First-principles data

[r2SCAN+rVV10] Ruddlesden-Popper Sr5Ti4O13 with 4 Pb for Sr in 2 formula units, lowest arrangement found, stress-free, space group P-1 (remark: not checked against measurements): mean bond length of Pb = 2.485 Å, shortest bond of Pb = 2.373 Å, effective coordination number of Pb = 5.1, largest displacement of Pb from its ideal site = 0.17 Å, mean bond length of Sr = 2.750 Å, shortest bond of Sr = 2.627 Å